| Formula | Space group | System | Method | Remark | Result |
|---|---|---|---|---|---|
| Au$_4$In$_4$Sn$_3$Sb | Pm | - | r2SCAN | - | average bond length from Sn to its 4 closest atoms 2.893 Å; average bond length from Sb to its 4 closest atoms 2.919 Å |
| PtPdSi | C2/m | (100) surface, 6.5 Å film | r2SCAN | - | calculated band gap 0.00 eV |
| MnNbBr$_6$ | P$\bar{3}$1m | - | rev-vdW-DF2 | - | maximum atom-resolved spin moment 4.108 μB |
| PbSiC$_2$ (11$\bar{2}$0) surface | P3m1 | 6.8 Å thick film | PBE | - | surface energy 1.05 J m-2 |
| HfO2 | P42/nmc | neutral Hf interstitial, 48-atom cell, O-rich | PBEsol | - | formation energy 14.88 eV |
| NbW$_3$S$_4$Se$_4$ | - | sheet | LDA | doubtful: it includes the strain energy of another functional's geometry | formation energy per atom -0.81 eV/atom |
| CuAl2-type Zr$_2$Rh (101) surface | - | 10.5 Å thick film | r2SCAN | - | work function Φ 3.71 eV |
| BaCaTi$_2$O$_6$ | Amm2 | oxygen-site nitrogen (3-fold site), 1 in every 18 substituted | r2SCAN | - | total magnetic moment per cell 1 μB; maximum atom-resolved spin moment 0.507 μB |
| Li$_4$SiGeO$_6$ | Cm | - | optB86b-vdW | doubtful: it includes the strain energy of another functional's geometry | ΔE$_{mix}$ vs. Cmc21 Li$_2$GeO$_3$ and Cmc21 Li$_2$SiO$_3$ 3.272 meV atom⁻¹ |
| VWCN (11$\bar{2}$0) surface | R3m | 7.5 Å thick film | PBE | - | calculated band gap 0.00 eV |
| Hf$_2$GeSi$_3$N$_8$ | Cm | - | PET-MAD-S 1.6 (machine-learned potential) | - | highest phonon frequency at q = 0 for the cell used in the calculation 958.2 cm^-1 |
| SnSi$_2$Ge$_3$ | I$\bar{4}$m2 | - | PBEsol | - | atomic volume 23.6 A^3/atom |
| Ge$_3$Si (11$\bar{2}$0) surface | P3m1 | slab thickness 8.0 Å, H-passivated | optB88-vdW | doubtful: it includes the strain energy of another functional's geometry | surface energy γ relative to the bulk crystal and gas-phase H$_2$ 0.397 J m-2 |
| Ga$_4$Al$_2$N$_3$P$_3$ | P3m1 | - | PET-OMat-S (machine-learned potential) | - | elastic stiffness constant C$_{44}$ 50.33 GPa |
| Li$_3$Cu | Pm$\bar{3}$m | - | PBE | - | atomic volume 15.4 A^3/atom |
| InAl2Sb3 | P3m1 | (11-20) surface, 8.8 Å film | PW91 | - | electron affinity 3.88 eV |